Computed values

| crystal | system | functional | remark | result |
|---|---|---|---|---|
| amorphous HfO2 with 6.7 OH per nm² | reaction toluidine → toluidine* (which only swaps a proton with the surface; toluidine = p-toluidine), 1.19 nm² cell, gas at 10 Pa | transition-state theory on rev-vdW-DF2//r2SCAN+rVV10 | this method missed its lab check on sticking probabilities; one patch of a glass that a learned potential made; the step only swaps a proton, and leaves the molecule whole | Arrhenius activation energy of the reaction from the adsorbed state (250 °C) 1.14 eV; log10 of the rate constant of the reaction from the adsorbed state in s⁻¹ (250 °C) 2.1; log10 of the forward rate per site in s⁻¹, ignoring the reverse reaction (250 °C) -1.0 |
| methylated a-SiO<sub>2</sub> (SiOCH model) with 2.8 Si-CH<sub>3</sub> and 1.4 OH per nm² | reaction O-H* + MoOF4 → O-MoOF3* + HF, 1.45 nm² cell, gas at 10 Pa | transition-state theory on ωB97M-V//r2SCAN+rVV10 | r2SCAN+rVV10 missed its lab check on sticking probabilities; one patch of a glass that a learned potential made; the slab may have a lower form | Arrhenius activation energy of the reaction from the adsorbed state (250 °C) 0.85 eV; log10 of the rate constant of the reaction from the adsorbed state in s⁻¹ (250 °C) 4.3; log10 of the reverse rate constant in s⁻¹ (250 °C) 7.7; log10 of the reaction probability per collision (250 °C) -5.2 |
| Ru(0001) with a (2×2) overlayer of 0.25 ML O in hcp hollow sites | reaction Hf(NMe2)4 → C8H23HfN4* + H* (by C-H scission, on the surface's metal atoms; Hf(NMe2)4 = tetrakis(dimethylamido)hafnium), 1.01 nm² cell, gas at 10 Pa | transition-state theory on rev-vdW-DF2//r2SCAN+rVV10 | this method missed its lab check on sticking probabilities; crowded by its periodic images; with estimated vibrations | Arrhenius activation energy of the reaction from the adsorbed state (250 °C) 0.59 eV; log10 of the rate constant of the reaction from the adsorbed state in s⁻¹ (250 °C) 8.8; log10 of the reverse rate constant in s⁻¹ (250 °C) 12.6; log10 of the reaction probability per collision (250 °C) 0.0 |
| clean W(110) | reaction [C4H10O3P]H* + Mo(NtBu)2(NMe2)2 → [C4H10O3P]Mo(NtBu)2(NMe2)* + HNMe2 (Mo(NtBu)2(NMe2)2 = bis(tert-butylimido)bis(dimethylamido)molybdenum) at a full inhibitor layer of butylphosphonic acid (bound by BuPO3H2 → PC4H10O3* + ½ H2; 5.4 per nm²), 1.48 nm² cell, gas at 10 Pa | transition-state theory on rev-vdW-DF2//r2SCAN+rVV10 | not checked against measurements; from a constrained structure, not a true saddle; with estimated vibrations | Arrhenius activation energy of the reaction from the adsorbed state (250 °C) 5.63 eV; log10 of the rate constant of the reaction from the adsorbed state in s⁻¹ (250 °C) -45.0; log10 of the reaction probability per collision (250 °C) -59.8 |
| a-Si<sub>3</sub>N<sub>4</sub> with 4.3 NH<sub>2</sub>/nm² and 4.3 NH/nm² | reaction N-H* + Hf(MeCp)2Me(OMe) → N-Hf(MeCp)2(OMe)* + CH4 (Hf(MeCp)2Me(OMe) = methoxo(methyl)bis(methylcyclopentadienyl)hafnium) at a full inhibitor layer of butanal (bound by butanal → C4H8O*; 0.9 per nm²), 1.16 nm² cell, gas at 10 Pa | transition-state theory on rev-vdW-DF2//r2SCAN+rVV10 | not checked against measurements; its edge-sharing tetrahedra may be unusually reactive; one patch of a glass that a learned potential made; the slab has a lower form; with estimated vibrations | Arrhenius activation energy of the reaction from the adsorbed state (250 °C) 1.00 eV; log10 of the rate constant of the reaction from the adsorbed state in s⁻¹ (250 °C) 1.3; log10 of the reverse rate constant in s⁻¹ (250 °C) -3.1; log10 of the reaction probability per collision (250 °C) -9.1 |
| TiN(111) + 1 ML O (next-layer N sites) + 1/3 ML H (on O) | reaction O-H* + RuCp2 → O-Ru(C5H5)* + CpH (RuCp2 = bis(cyclopentadienyl)ruthenium), 0.93 nm² cell, gas at 10 Pa | transition-state theory on rev-vdW-DF2//r2SCAN+rVV10 | this method missed its lab check on sticking probabilities; the path was followed in a higher electronic state | Arrhenius activation energy of the reaction from the adsorbed state (250 °C) 2.30 eV; log10 of the rate constant of the reaction from the adsorbed state in s⁻¹ (250 °C) -9.1; log10 of the reverse rate constant in s⁻¹ (250 °C) 9.5; log10 of the reaction probability per collision (250 °C) -18.9 |
| hydroxylated monoclinic ZrO2(-111), with 4.5 bridging OH per nm² | reaction [C4H12NSi]* + Ru(EtCp)2 → EtCp* + [C4H12NSi]Ru(EtCp)* (Ru(EtCp)2 = bis(ethylcyclopentadienyl)ruthenium) at a full inhibitor layer of bis(dimethylamino)dimethylsilane (bound by SiMe2(NMe2)2 + H* → SiC4H12N* + C2H7N; 2.3 per nm²), 1.33 nm² cell, gas at 10 Pa | transition-state theory on optB88-vdW//r2SCAN+rVV10 | not checked against measurements; from a constrained structure, not a true saddle; the reference layer relaxed to a lower form; with estimated vibrations | Arrhenius activation energy of the reaction from the adsorbed state (250 °C) 5.64 eV; log10 of the rate constant of the reaction from the adsorbed state in s⁻¹ (250 °C) -41.8; log10 of the reaction probability per collision (250 °C) -53.6 |
| amorphous Al2O3 with 7.2 OH per nm² | reaction [C5H9O2]* + MoO2Cl2 → Cl* + [C5H9O2]MoO2Cl* at a full inhibitor layer of pivalic acid (bound by tBuCOOH + OH* → C5H9O2* + H2O; 3.6 per nm²), 1.11 nm² cell, gas at 10 Pa | transition-state theory on optB88-vdW//r2SCAN+rVV10 | not checked against measurements; a higher saddle may lie on the way; an unconfirmed saddle; one patch of a glass that a learned potential made; the slab has a lower form; with estimated vibrations | Arrhenius activation energy of the reaction from the adsorbed state (400 °C) 2.33 eV; log10 of the rate constant of the reaction from the adsorbed state in s⁻¹ (400 °C) -5.1; log10 of the reverse rate constant in s⁻¹ (400 °C) 4.2; log10 of the forward rate per site in s⁻¹, ignoring the reverse reaction (400 °C) -15.3 |
| clean Cu(111) | reaction Ru(EtCp)2 → C14H17Ru* + H* (by C-H scission; Ru(EtCp)2 = bis(ethylcyclopentadienyl)ruthenium) at a full inhibitor layer of 1-hexyne (bound by BuCCH → C6H9* + ½ H2; 6.1 per nm²), 1.48 nm² cell, gas at 10 Pa | transition-state theory on r2SCAN+rVV10 | not checked against measurements; a surface atom is drawn up, over an unknown barrier; from a constrained structure, not a true saddle; with estimated vibrations | Arrhenius activation energy of the reaction from the adsorbed state (250 °C) 4.13 eV; log10 of the prefactor of the reaction from the adsorbed state in s⁻¹ (250 °C) 13.9; log10 of the rate constant of the reaction from the adsorbed state in s⁻¹ (250 °C) -25.9; log10 of the reaction probability per collision (250 °C) -41.3 |